Simulation summary

hexagonal YRu3AlSb (P-6m2) by PET-OMat-S (machine-learned potential) => lowest optical phonon at the zone centre (negative if imaginary) -59.07 cm⁻¹
orthorhombic CaCu3O4 (Cmmm) by PBEsol (remark: doubtful) => lowest optical phonon at the zone centre (negative if imaginary) 99.39 cm⁻¹